Computed values

BaGe (space group Cmcm, no. 63), along: 0 1 0 | r²SCAN+rVV10 | ideal tensile strength 2.6 GPa | tensile strain at the peak stress 12 %
CaZrF6 (space group P-31c) | r²SCAN+rVV10 | net moment 0.0 μB per atom
Ba₂PtAg (space group P2₁/m, no. 11), temperature: 1600 | PET-MAD, by classical dynamics at 300 K | linear thermal expansion at 300 K in dynamics under a universal potential 19.6 10⁻⁶/K
Cs₂HfS₃ (space group Cmcm, no. 63) | DFT-HSE06 | volume 34 Å³ per atom
Pd(100) exposed to Cu at a flux of 0.3 ML/s at 330 K | VASP (PBE) | terrace barrier 0.666 eV | descent barrier 0.515 eV | log10 of the islands per cm² 13.26 | seed left bare at 1 ML 6.85 % | atoms swapped into the seed 0.0 %
TlYO₂Br₂ (space group P2₁/m, no. 11) | G0W0 from r²SCAN | calculated band gap by G0W0 3.18 eV
CsSrPd₃Sb₃ (space group Pmmm, no. 47), (001) slab | r²SCAN+rVV10 | surface energy 0.4 J/m²
Lu₂Os (space group I4/mcm, no. 140), (110) slab | DFT-PBE | work function 2.9 eV
WO2 (space group P63/mmc), (0001) surface | DFT-r2SCAN | ionization potential 6.4 eV
PbCu₂SiS₄ (space group P3₁21, no. 152) | r²SCAN+rVV10 | density-of-states mass of the electrons 3.35 mₑ | electron mass in the lightest direction 0.55 mₑ | electron mass in the heaviest direction 1.46 mₑ | electrons' distance to the next band at their edge 0.54 eV | density-of-states mass of the holes 1.57 mₑ | hole mass in the lightest direction 1.00 mₑ
TlZrTe₂ (space group P3m1, no. 156), (0001) slab, alternate slab termination | r²SCAN+rVV10 | surface energy 0.3 J/m²
Ca₃Sb₂ (space group Pnma, no. 62), hydrogen interstitial | r²SCAN, against HSE06's band edges | defect's donor level, below the conduction-band bottom 1.32 eV | interstitial hydrogen's acceptor level above the valence-band top 0.29 eV | defect's deepest level, from the nearer band edge 0.29 eV
Zr₂Sb₂S₇ (space group P-3m1, no. 164) | r²SCAN+rVV10 | net moment 0.0 μB per atom
TiTeSe₄ (space group Cmcm, no. 63) | optB86b-vdW | energy of formation -0.5 eV per atom
Na4MgHgF8 (space group Immm) | r²SCAN+rVV10 | net moment 0.0 μB per atom
Pa₃Ta (space group Pm-3m, no. 221) | DFT-PBE | net moment 0.0 μB per atom